| Formula | Symmetry | System | Method | Remark | Result |
|---|---|---|---|---|---|
| bare GaAs(110) | - | band of the antisymmetric N-C stretch of CH3 bonded to N (one mode per cell) at the reacting site after the step SiMe3(NMe2) → SiMe3* + NMe2*, computational cell 1.4 nm² in area | GGA-PBEsol | the product may have lower forms | harmonic wavenumber 1201 cm-1 |
| o-HfO2 | Pca21 | N-for-O substitution paired with a N-for-O substitution, charge +1, at a 3-fold site of O, C1 symmetry, local vibrational mode: the only one, mainly a stretch of N-N | HSE06 at r2SCAN's lattice | its lab check passed, but had no case like this | harmonic wavenumber 1154 cm-1 |
| pristine Mo(110) slab | - | band of the C-H stretch of CH bonded to two C and Mo (one mode per cell) at the reacting site before the step C5H5* + H* → CpH (earlier: CpH dissociates at a bond to H), computational cell 1.1 nm² in area | rev-vdW-DF2 | such values missed their lab check in r2SCAN+rVV10 | harmonic wavenumber 3113 cm-1 |
| MgO | Fm-3m | B on Mg's site, charge +1, C3v symmetry, local vibrational mode: the 3rd highest of 3 | PBEsol at r2SCAN's lattice | its lab check passed, but had no case like this | harmonic wavenumber 715 cm-1 |
| hexagonal La2O3 | P-3m1 | Sr on La's site next to interstitial H, charge 0, C1 symmetry, local vibrational mode: the 2nd highest of 3, a bend or wag of H across its bond to O | r²SCAN | - | harmonic wavenumber 1128 cm-1; harmonic wavenumber (D in place of the defect's H) 803 cm-1 |
| otherwise clean Si0.25Ge0.75(001)-2×1 | - | band of the Si-H stretch of SiH bonded to three Ge (one mode per cell) at the reacting site before the step H* + H* → H2(g) (at neighbouring atoms of two dimers in one row (Si-H and Si-H)), computational cell 2.5 nm² in area | GGA-PBEsol | - | harmonic wavenumber 2070 cm-1 |
| alpha-cristobalite SiO2 (101) surface carrying 4.9 × 10¹⁴ single silanols/cm² | - | band of the O-H stretch of hydrogen-bonded OH bonded to Si (one mode per cell) at the reacting site before the step O-Ru(C5H5)* + HCOOH → O-Ru(O2CH)* + CpH (earlier: RuCp2 binds at O-H and loses Cp as CpH), computational cell 1.6 nm² in area | GGA-PBEsol | such values missed their lab check in r2SCAN+rVV10 | harmonic wavenumber 3278 cm-1 |
| pristine Ir(111) slab | - | band of the bend of SiH bonded to Cl and two Ir (the lower in wavenumber of 2 such; one mode per cell) at the reacting site before the step SiH2Cl* → SiH2* + Cl* (earlier: SiH2Cl2 dissociates at its bond to Cl), computational cell 1.0 nm² in area | GGA-PBEsol | such values missed their lab check in r2SCAN+rVV10; one H had left the Si atom beforehand, which the equation doesn't show | harmonic wavenumber 563 cm-1 |
| 4H-SiC(0001), with one OH on each top Si atom | - | band of the rock of CH3 bonded to N (mixed with the antisymmetric N-C stretch of CH3 bonded to N; the lower in wavenumber of 2 such; 9 modes per cell) at the reacting site after the step O-H* + Hf(NMe2)4 → O-Hf(NMe2)3* + HNMe2, 1.0 nm² cell | r2SCAN+rVV10 | an idealized termination; the product may have lower forms | harmonic wavenumber (intensity-weighted mean) 1116 cm-1; harmonic wavenumber with D in place of H 874 cm-1 |
| HfZrO4 | Pc | W on Hf's site next to interstitial H, polar orthorhombic phase, Hf and Zr in alternate (001) planes, charge -1, C1 symmetry, local vibrational mode: the 3rd highest of 3 | RPBE at r2SCAN's lattice | - | harmonic wavenumber 895 cm-1 |
| cubic Y2O3 | - | Zr-for-Y substitution paired with an O self-interstitial, charge +1, C1 symmetry, local vibrational mode: the only one, mainly a stretch of O-O | r²SCAN | its lab check passed, but had no case like this | harmonic wavenumber 918 cm-1; harmonic wavenumber (¹⁸O in place of ¹⁶O at the defect's O) 895 cm-1; harmonic wavenumber (¹⁸O in place of ¹⁶O at an O 1.48 Å from the defect's O) 891 cm-1 |
| a-Si3N4 with 4.3 NH2 sites/nm² and 4.3 NH sites/nm² | - | band of the antisymmetric N-H stretch of weakly hydrogen-bonded NH2 bonded to Si (one mode per cell) at the reacting site after the step N-H* + HfCl4 → N-HfCl3* + HCl, computational cell 1.2 nm² in area | GGA-PBEsol | such values missed their lab check in r2SCAN+rVV10; one small patch, and a learned potential made the glass; the product may have lower forms | harmonic wavenumber 3474 cm-1 |